First-principles data

Compound & Space group & System & Method & Remark & Result \\
\hline
MgSiO$_3$ glass & - & one H2O molecule, at one cell's bottleneck, centred 1.51 Å from the nearest atom of the undisturbed glass, closest contact H to O 1.69 Å & r2SCAN on r2SCAN+rVV10 geometries & not checked against measurements; a learned potential made the glass; for the intact gas, which may also react with the glass; the gas reacts beyond the saddle; one of the path's saddles is unconfirmed, so the barrier may be too low; a lower path may be missing; the top is approximate, as no saddle converged & E$_a$ for permeation (highest transition state on the easiest route through the glass vs. the free gas) 1.77 eV; diffusion barrier (highest point on the lowest-barrier path through the glass, relative to the lowest-energy site) 3.10 eV \\
VSi2 & P6222 & O trapped at a vacancy of Si, O next to 1 Si and 2 V & r2SCAN & - & net Bader charge of oxygen -1.44 e; O Bader volume 10.2 Å³ \\
clean surface of amorphous Al$_2$O$_3$ & - & ligand transfer O* + SF4 → O-SF3* + F*, which hands F to a top Al atom (originally bonded to 3 O), 1.11 nm² cell & r2SCAN+rVV10 & not checked against measurements; one patch of a glass that a learned potential made & energy change from the separated reactants to the product -2.30 eV \\
Y dissolved interstitially in a-Si:H with 10% H & - & charge +3, Fermi level at mid-gap, mean over cells' lowest sites & DD-PBE0 on r2SCAN geometries & not checked against measurements; a learned potential made the glass; the glass settled further in some cells & solution energy relative to a free Y atom -4.21 eV \\
a-In-Zn-O (cation ratio In:Zn = 1:5) & - & Zn atom (bonded to 5 O; 2.51 Å from the defect) at interstitial H (charge +1; as a hydroxyl; nearest metals Zn at 2.2 Å, Zn at 2.3 Å, Zn at 2.5 Å, Zn at 2.8 Å and Zn at 2.9 Å) & HSE06 on r2SCAN geometries & such values missed their lab check; a learned potential made the glass & ⁶⁷Zn NMR quadrupolar coupling parameter C_Q -19.2 MHz \\
PH$_3$ on the (0001) face of β-Si$_3$N$_4$ with surface densities of 6.0 nm⁻² Cl and 6.0 nm⁻² NH & - & coverage 0.67 per nm², intact & HSE06-D3//r2SCAN+rVV10 & not checked against measurements & adsorption energy (negative if bound) -0.21 eV \\
CH$_3$OH(ads) → CH$_2$OH(ads) + H(ads) on MeCp-covered Ir(211) (1.6 MeCp/nm²) & - & 1.82 nm² cell & rev-vdW-DF2 & this method missed its lab check on clean surfaces' barriers; the clean surface's cell may differ in width & TS energy shift, covered minus clean surface, gas-referenced 0.26 eV \\
AlAs & F$\bar{4}$3m, no. 216 & recoiling Al atom, bonded to 4 As, 144-atom cell at 0 K, kicked about 3° off [110], 38° from pointing at a bonded neighbour, on a line that passes 0.2 Å from the Al atom 4.0 Å ahead, one trajectory after a recoil of 11.9 eV & r2SCAN & not checked against measurements & maximum potential energy along the trajectory relative to the perfect crystal 10.62 eV \\
the reaction CH2C(O)CHC(O)O* + O* → CHC(O)CHC(O)O* + OH* on Rh(100) & - & - & r2SCAN+rVV10//rev-vdW-DF2 & the same calculation in rev-vdW-DF2 missed its lab check & energy barrier measured from the isolated adsorbed reactants 1.46 eV \\
CaMgSi$_2$O$_6$ glass & - & reaction Si-O + NH3 → Si-NH2 + H-O of one molecule with one Si-O bond, at one 1.6 Å bond picked as typical, with the attacked Si bonded to 4 O, and the leaving O to 1 Si, 1 Mg and 1 Ca at angles of 118° and 144° to the bond & transition-state theory on r2SCAN+rVV10 & not checked against measurements; a learned potential made the glass; other bonds change too; the search is unsure in glasses with a metal; leaves out any barrier to the bond's final parting; no tunnelling or back reaction & common logarithm of the rate per bond in s⁻¹ at sorption equilibrium with 1 bar of gas at 400 °C -10.7; common logarithm of the rate per bond in s⁻¹ at sorption equilibrium with 1 bar of gas at 900 °C -4.0 \\
zinc-blende AlP & F-43m & Rh on Al's site & DD-RSH-CAM & - & lowest stable charge state -1 e \\
gaseous Cr(CO)4(NCMe) & - & name: (acetonitrile)tetracarbonylchromium & r2SCAN-D4//ωB97X-D3(BJ) & not checked against measurements & vertical detachment energy of the rearranged anion 2.11 eV \\
IrO2 & P42/mnm & interstitial Au & optB86b-vdW on r2SCAN geometries & not checked against measurements & dissolution energy of Au, referenced to bulk Au 6.97 eV \\
RhSi & Pnma, no. 62 & Cl$_\text{i}$ migration, at rest Cl takes a site of Si and pushes that atom out, in the slowest direction, along [100] & r2SCAN+rVV10 + harmonic transition-state theory on rescaled r2SCAN geometries and vibrations & not checked against measurements; the small cell strains the saddle, raising its energy; the barrier for three-dimensional diffusion is at rougher settings; one hop wasn't confirmed by a DFT saddle, so a barrier may be higher; most of the impurity would be trapped at vacancies, so a measured diffusivity would be lower & log10 of the diffusion coefficient in m²/s at 100 °C -27.8; log10 of the diffusion coefficient in m²/s at 400 °C -18.4; log10 of the diffusion coefficient in m²/s at 800 °C -14.1; effective activation energy of diffusivity, −k$_B$ d(ln D)/d(1/T), at 400 °C 1.55 eV; log₁₀[D₀/(m² s⁻¹)] at 400 °C -6.8 \\
the aqueous oxidation of the Ga-P bond of Ga(OH)2(H2O)-PH2 (a cluster model of GaP) by HO2⁻ & - & 3 further explicit waters, etchant at 1 mol/L, multistep oxidation & ωB97M-V/SMD//B3LYP-D4 & this method missed its lab check; includes the metal's uptake of water; the metal may hold too few waters & Gibbs free energy of the reactant complex relative to the separated reactants at 25 °C -51.0 kJ/mol; Gibbs energy of the intermediate relative to the separated reactants (with the bond whole and no new group other than water on the metal after the oxidant has split, 25 °C) -372.9 kJ/mol; G(TS2) − ΣG(isolated reactants) for Ga–P bond breaking with 2 H transfers at 25 °C -324.2 kJ/mol \\
4H-SiC & - & Al–Mg complex (Al$_\text{Si}$–Mg$_\text{Si}$), in its lowest form at each charge & r2SCAN & the spin is unsure; not checked against measurements & lowest principal value of the force dipole tensor at defect charge q = 0 (positive when it dilates the crystal) 13.7 eV; second-largest principal component of the elastic dipole tensor for charge state 0 (positive if the defect expands the lattice) 15.3 eV; P$_1$ in the 0 charge state (elastic dipole principal values ordered P$_1$ ≥ P$_2$ ≥ P$_3$, positive for dilatation of the crystal) 17.3 eV \\